{"formula": "gas-phase reaction e + Hf(OH)4 → OH⁺ + Hf(OH)3 + 2e", "xc": "PBE0-D3(BJ)//ωB97X-D3(BJ)", "remark": "not checked against measurements", "thermochemical threshold energy at 0 K [eV]": 18.42}
{"formula": "electron-attachment-induced fragmentation of vapor-phase MoH2 into MoH⁻ and neutral H", "xc": "B2GP-PLYP-D3(BJ)//ωB97X-D3(BJ)", "remark": "not checked against measurements; a ground state's spin is unsure; spin-contaminated", "thermochemical threshold energy at 0 K [eV]": 1.93}